Calculated properties

r²SCAN+D3(BJ) predicts that ordered CuSn₀.₅Ge₀.₅S₃ (space group R3, no. 146) has a computed band gap of 0.00 eV.